{"formula": "wurtzite GaN with Zn on 8.33% of the cation sites and Hf on 8.33% of the cation sites", "case": "(0001) film at +2% biaxial strain, one quasi-random Ga40Zn4Hf4N48 cell, single domain", "xc": "r2SCAN+rVV10", "clamped-ion piezoelectric constant e33 [C/m²]": -0.81, "internal-strain part of the piezoelectric constant e33 [C/m²]": 2.33, "clamped-ion elastic constant C33 [GPa]": 403}
{"formula": "Al,V-codoped polar orthorhombic HfO2 (Pca2₁) with 9.38% Al and 9.38% V on the cation sites", "case": "σ = 0, Hf26Al3V3O64 SQS (one configuration), monodomain, direction 1 = longest axis, direction 3 = +P defined from the fluorite structure", "xc": "r2SCAN+rVV10", "remark": "functionals disagree widely", "clamped-ion piezoelectric constant e33 [C/m²]": 0.49, "internal-strain part of the piezoelectric constant e33 [C/m²]": -1.93}
{"formula": "12.5% Ce-substituted polar orthorhombic ZrO2 (Pca21) with layer-by-layer dopant filling of adjacent cation planes normal to a", "case": "mechanically free, Zr28Ce4O64 cell, monodomain, long axis as 1, polarization as 3, sign of P taken from the fluorite reference", "xc": "r2SCAN+rVV10", "clamped-ion piezoelectric constant e33 [C/m²]": 0.66, "internal-strain part of the piezoelectric constant e33 [C/m²]": -2.79, "clamped-ion elastic constant C33 [GPa]": 405}
{"formula": "polar orthorhombic HfO2 (space group Pca2_1) with 6.25% of the cations replaced by La and 3.12% of the anions replaced by H", "case": "σ = 0, Hf30La2O62H2 SQS (one configuration), monodomain, direction 1 = longest axis, direction 3 = +P defined from the fluorite structure", "xc": "r2SCAN+rVV10", "clamped-ion piezoelectric constant e33 [C/m²]": 0.58, "internal-strain part of the piezoelectric constant e33 [C/m²]": -2.04, "clamped-ion elastic constant C33 [GPa]": 432}
{"formula": "polar Pca2₁ phase of Hf0.25Zr0.75O2 with 6.25 cat.% Sr and compensating vacancies on 3.12% of O sites", "case": "σ = 0, Zr23Hf7Sr2O62 SQS (one configuration), monodomain, direction 1 = longest axis, direction 3 = +P defined from the fluorite structure", "xc": "r2SCAN+rVV10", "clamped-ion piezoelectric constant e33 [C/m²]": 0.55, "internal-strain part of the piezoelectric constant e33 [C/m²]": -2.09, "clamped-ion elastic constant C33 [GPa]": 405}
{"formula": "polar orthorhombic (Pca21) HfO2 with La on 12.5% of the cation sites and F on 6.25% of the anion sites", "case": "stress-free, one quasi-random Hf28La4O60F4 cell, single domain, axis 1 the long one and 3 along the polarization as counted from fluorite", "xc": "r2SCAN+rVV10", "clamped-ion piezoelectric constant e33 [C/m²]": 0.53, "internal-strain part of the piezoelectric constant e33 [C/m²]": -1.64, "clamped-ion elastic constant C33 [GPa]": 416}
{"formula": "Sc,P-codoped polar orthorhombic Hf0.5Zr0.5O2 (Pca2₁) with 6.25% Sc and 6.25% P on the cation sites", "case": "σ = 0, Hf14Zr14Sc2P2O64 SQS (one configuration), monodomain, direction 1 = longest axis, direction 3 = +P defined from the fluorite structure", "xc": "r2SCAN+rVV10", "remark": "linear only in small strains; functionals disagree widely", "clamped-ion piezoelectric constant e33 [C/m²]": 0.52, "internal-strain part of the piezoelectric constant e33 [C/m²]": -1.07}